{"compound": "VTi3C3N (11-20) surface", "space_group": "R3m", "system": "7.5-Å-thick slab", "method": "GGA-PBEsol", "density of electronic states g(E) within roughly 0.2 eV on either side of the Fermi level [states/eV per atom]": 0.372}
{"compound": "Ag2Cu2In (10-11) surface", "space_group": "R-3m", "system": "5.0-Å-thick slab", "method": "r²SCAN+D3(BJ)-ATM", "density of electronic states g(E) within roughly 0.2 eV on either side of the Fermi level [states/eV per atom]": 0.345}
{"compound": "TiTa6Nb2", "space_group": "P-3m1", "system": "(11-20) surface, 9.2 Å film", "method": "HSEsol", "remark": "doubtful", "density of electronic states g(E) within roughly 0.2 eV on either side of the Fermi level [states/eV per atom]": 0.996}
{"compound": "Zr4Ag (101) surface", "space_group": "I4/m", "system": "3.6-Å-thick slab", "method": "BEEF-vdW", "density of electronic states g(E) within roughly 0.2 eV on either side of the Fermi level [states/eV per atom]": 1.907}
{"compound": "Ta2Mo5", "space_group": "R-3m", "system": "(0001) surface, 19.3 Å film", "method": "GGA-PBEsol", "density of electronic states g(E) within roughly 0.2 eV on either side of the Fermi level [states/eV per atom]": 0.623}
{"compound": "RuNbO4 (001) surface", "space_group": "P-421m", "system": "11.5-Å-thick slab", "method": "GGA-PBEsol", "density of electronic states g(E) within roughly 0.2 eV on either side of the Fermi level [states/eV per atom]": 0.388}
{"compound": "Mg3La3Pt2Pd", "space_group": "P-62m", "method": "LDA", "density of electronic states g(E) within roughly 0.2 eV on either side of the Fermi level [states/eV per atom]": 0.746}
{"compound": "Hf4CuGa (101) surface", "space_group": "P4/mcc", "system": "4.0-Å-thick slab", "method": "BEEF-vdW", "density of electronic states g(E) within roughly 0.2 eV on either side of the Fermi level [states/eV per atom]": 1.101}
{"compound": "Ti2TaNi2Al5 (101) surface", "space_group": "P4/mbm", "system": "3.6-Å-thick slab", "method": "r²SCAN", "density of electronic states g(E) within roughly 0.2 eV on either side of the Fermi level [states/eV per atom]": 0.664}
{"compound": "RhCu5 (100) surface", "space_group": "Cmmm", "system": "7.3-Å-thick slab", "method": "HISS", "remark": "doubtful", "density of electronic states g(E) within roughly 0.2 eV on either side of the Fermi level [states/eV per atom]": 0.224}
{"compound": "Y4TaN5", "space_group": "I4", "method": "GGA-PBEsol", "density of electronic states g(E) within roughly 0.2 eV on either side of the Fermi level [states/eV per atom]": 0.230, "arithmetic mean of the Voigt and Reuss shear moduli [GPa]": 132.2, "E_VRH [GPa]": 315.6, "elastic stiffness c11 [GPa]": 404.2, "elastic stiffness c12 [GPa]": 99.00, "elastic stiffness c13 [GPa]": 75.25}
{"compound": "VTlF2", "space_group": "R-3m", "system": "(11-20) surface, 4.9 Å film", "method": "r²SCAN", "density of electronic states g(E) within roughly 0.2 eV on either side of the Fermi level [states/eV per atom]": 0.339, "spin polarization P close to the Fermi level [%]": 53.99, "highest spin moment of any atom [μB]": 2.393}
{"compound": "MgGa2", "system": "(0001) thin film, approximately 10 Å thick", "method": "TASK", "remark": "doubtful", "density of electronic states g(E) within roughly 0.2 eV on either side of the Fermi level [states/eV per atom]": 0.322}
{"compound": "ScHCl", "space_group": "R-3m", "system": "free-standing 2D crystal, 3-layer slab", "method": "vdW-DF-C09", "density of electronic states g(E) within roughly 0.2 eV on either side of the Fermi level [states/eV per atom]": 0.208}
{"compound": "ZrTiSb2", "space_group": "P21", "system": "(100) surface, 11.0 Å film", "method": "GGA-PBEsol", "density of electronic states g(E) within roughly 0.2 eV on either side of the Fermi level [states/eV per atom]": 0.660}
{"compound": "Mg2Zn3Al2 (110) surface", "space_group": "C2/m", "system": "11.1-Å-thick slab", "method": "r²SCAN+D4", "density of electronic states g(E) within roughly 0.2 eV on either side of the Fermi level [states/eV per atom]": 0.329}
{"compound": "Pt3Ni (100) surface", "space_group": "I4/mmm", "system": "3.8-Å-thick slab", "method": "r²SCAN", "remark": "doubtful", "density of electronic states g(E) within roughly 0.2 eV on either side of the Fermi level [states/eV per atom]": 1.222}
{"compound": "Sc2Pt2Ga (100) surface", "space_group": "Immm", "system": "4.2-Å-thick slab", "method": "HISS+SOC", "density of electronic states g(E) within roughly 0.2 eV on either side of the Fermi level [states/eV per atom]": 0.524}
{"compound": "Mg4AuZn3 (10-10) surface", "space_group": "R-3m", "system": "6.6-Å-thick slab", "method": "BEEF-vdW", "density of electronic states g(E) within roughly 0.2 eV on either side of the Fermi level [states/eV per atom]": 0.406}
{"compound": "Ni2Zr3Ge4 (010) surface", "space_group": "C2/m", "system": "8.0-Å-thick slab", "method": "HSEsol", "density of electronic states g(E) within roughly 0.2 eV on either side of the Fermi level [states/eV per atom]": 0.303}
{"compound": "ordered MoP1.5As0.5 (010) surface", "space_group": "Cm", "system": "6.3-Å-thick slab", "method": "r²SCAN", "density of electronic states g(E) within roughly 0.2 eV on either side of the Fermi level [states/eV per atom]": 0.772}
{"compound": "La4BBrCl4 (100) surface", "space_group": "C2/m", "system": "8.6-Å-thick slab", "method": "sX-LDA", "density of electronic states g(E) within roughly 0.2 eV on either side of the Fermi level [states/eV per atom]": 0.382}
{"compound": "VCo3Ga2 (110) surface", "space_group": "P4/mmm", "system": "7.6-Å-thick slab", "method": "r²SCAN", "remark": "doubtful: the cells may be in different spin or electronic states, so their differences needn't come from the stated change", "density of electronic states g(E) within roughly 0.2 eV on either side of the Fermi level [states/eV per atom]": 0.889}
{"compound": "FeCo2", "space_group": "C2/m", "system": "(001) surface, 4.0 Å film", "method": "HSE06", "density of electronic states g(E) within roughly 0.2 eV on either side of the Fermi level [states/eV per atom]": 0.402, "spin polarization P close to the Fermi level [%]": -49.11, "highest spin moment of any atom [μB]": 3.284}
{"compound": "Sc5ZrAu4 (110) surface", "space_group": "P4/mmm", "system": "9.3-Å-thick slab", "method": "r²SCAN", "density of electronic states g(E) within roughly 0.2 eV on either side of the Fermi level [states/eV per atom]": 0.907}
{"compound": "TaNbMoP3", "space_group": "Amm2", "method": "GGA-PBEsol", "density of electronic states g(E) within roughly 0.2 eV on either side of the Fermi level [states/eV per atom]": 0.316, "arithmetic mean of the Voigt and Reuss shear moduli [GPa]": 136.9, "E_VRH [GPa]": 339.4, "Poisson's ratio (Hill)": 0.239, "longitudinal sound velocity vl (polycrystalline) [km s⁻¹]": 6.850, "speed of sound (shear waves, polycrystal) [km s⁻¹]": 4.012}
{"compound": "VW2GeSi5", "space_group": "I4mm", "system": "(110) surface, 4.5 Å film", "method": "rMS-RPBEl", "density of electronic states g(E) within roughly 0.2 eV on either side of the Fermi level [states/eV per atom]": 0.617}
{"compound": "Li2BaMg2Si2", "space_group": "R-3m", "method": "GGA-PBEsol", "density of electronic states g(E) within roughly 0.2 eV on either side of the Fermi level [states/eV per atom]": 0.136}
{"compound": "MgTaRu2", "space_group": "Fm-3m", "method": "HLE17", "density of electronic states g(E) within roughly 0.2 eV on either side of the Fermi level [states/eV per atom]": 0.627, "mean magnitude of the group velocity on the Fermi surface [10⁵ m/s]": 4.605}
{"compound": "HfTiFeIr", "space_group": "F-43m", "method": "OFR2", "density of electronic states g(E) within roughly 0.2 eV on either side of the Fermi level [states/eV per atom]": 0.521, "mean magnitude of the group velocity on the Fermi surface [10⁵ m/s]": 3.876, "spin polarization P close to the Fermi level [%]": 51.65, "highest spin moment of any atom [μB]": 1.492}
{"compound": "RuCo2Ag", "space_group": "P3m1", "method": "r²SCAN", "density of electronic states g(E) within roughly 0.2 eV on either side of the Fermi level [states/eV per atom]": 0.764, "mean magnitude of the group velocity on the Fermi surface [10⁵ m/s]": 3.590, "spin polarization P close to the Fermi level [%]": -26.73, "highest spin moment of any atom [μB]": 1.995}
{"compound": "Y2CuGa", "space_group": "Fm-3m", "system": "(110) surface, 12.3 Å film", "method": "r²SCAN", "remark": "doubtful", "density of electronic states g(E) within roughly 0.2 eV on either side of the Fermi level [states/eV per atom]": 0.533}